DFT results

According to r2SCAN+D4, the (100) surface plane of okayamalite (Ca2B2SiO7) (7.1-Å-thick slab) has an ionisation energy of 6.08 eV.

At the vdW-DF level, the (010) surface of KTaO3 [C2/c] (10.6 Å film) shows an ionisation energy of 5.82 eV.

At the DFT-PBEsol level, the (010) surface plane of monoclinic In2Ga3As3Sb2 [#8] (4.2-Å-thick slab) shows an ionisation energy of 5.01 eV.

At the DFT-HSE06 level, the (11-20) surface plane of hexagonal SrAuBi [#186] (7.2-Å-thick slab) shows an ionisation energy of 3.85 eV.

At the DFT-HSE06 level, the (010) surface plane of monoclinic ordered Hg0.5Zn0.5Se [#8] (4.1-Å-thick slab) shows an ionisation energy of 6.09 eV.

According to DFT-HSE06, the (100) surface of Ag5F3Br2 [C2/m] (20.6 Å film) has an ionisation energy of 6.30 eV.

According to DFT-r2SCAN, the (001) surface plane of monoclinic LaPbO2Cl [#11] (15.8-Å-thick slab) has an ionisation energy of 5.35 eV.

At the DFT (LDA) level, a slab model of the (100) surface of Al2BP3 (thickness ≈ 7 Å, indices referred to the ordered cell, N substituted for the outermost P) shows an ionisation energy of 4.89 eV.

At the TASK level, a 2D slab of orthorhombic ordered InSe0.5S0.5 [#31] (2L) shows an ionisation energy of 6.16 eV.

At the BEEF-vdW level, a 2D slab of uranyl metaborate shows an ionisation energy of 8.29 eV.

At the HISS+SOC level, the (11-20) surface plane of trigonal BaGaSnH [#156] (11.3-Å-thick slab) shows an ionisation energy of 4.02 eV.

According to vdW-DF3-opt1, the (100) surface plane of orthorhombic Ag2SnS2Se [#36] (18.3-Å-thick slab) has an ionisation energy of 5.44 eV.

According to DFT-r2SCAN, the (010) surface plane of monoclinic GaAl4As2Sb3 [#8] (8.4-Å-thick slab) has an ionisation energy of 5.23 eV.

According to r2SCAN+D4, the (010) surface plane of monoclinic Cd3O2Cl2 [#14] (10.1-Å-thick slab) has an ionisation energy of 6.39 eV.

At the HSEsol level, the (11-20) surface plane of rhombohedral Sr2CuO2Br [#166] (8.0-Å-thick slab) shows an ionisation energy of 4.45 eV.

According to HISS, the (001) surface plane of tetragonal Tl2ZnF4 [#139] (6.9-Å-thick slab) has an ionisation energy of 7.28 eV.